Computed values

amorphous oxide of Ga and Zn in the atomic ratio 1:1, O atom (bonded to 2 Ga and 1 Zn; 3.94 Å from the defect) at an O vacancy holding two H (charge +2; as one H on metal and a hydroxyl; the missing O was bonded to 2 Ga and 1 Zn; nearest metals Ga at 1.7 Å, Ga at 1.9 Å, Zn at 2.3 Å, Zn at 2.7 Å and Ga at 3.4 Å) / LAK on r²SCAN geometries (remark: such values missed their lab check; a learned potential made the glass) / ¹⁷O C_Q 5.50 MHz
amorphous In2O3, O atom (bonded to 4 In; 3.07 Å from the defect) at interstitial H (charge -1; as a hydroxyl; nearest metals In at 2.3 Å, In at 2.6 Å, In at 2.7 Å, In at 2.9 Å and In at 3.0 Å) / r2SCAN (remark: such values missed their lab check; a learned potential made the glass; metals trap two of the electrons, and in HSE06 such forms are almost never as stable as charge +1; includes a lasting rearrangement of the glass) / ¹⁷O C_Q 1.54 MHz / EFG asymmetry parameter η 0.36